First-principles data

According to DFT-r2SCAN, PaTiO4Cl in C2/m has a NN Ti–O separation of 1.79 Å, a NN Pa–O separation of 2.10 Å and a NN Pa–Cl separation of 2.85 Å.
According to r2SCAN+rVV10, CrNb2Te6 in C2/m has a NN Cr–Te separation of 2.71 Å and a NN Nb–Te separation of 2.78 Å.
According to r2SCAN+rVV10, LiAl2O6H6Br layered double hydroxide has a NN O–H separation of 0.97 Å, a NN Al–O separation of 1.89 Å, a NN Li–O separation of 2.09 Å and a NN H–Br separation of 2.43 Å.
According to r2SCAN+rVV10, NpTm2Rb2Se6 in C2/m, no. 12 has a NN Tm–Se separation of 2.82 Å, a NN Np–Se separation of 2.83 Å and a NN Rb–Se separation of 3.42 Å.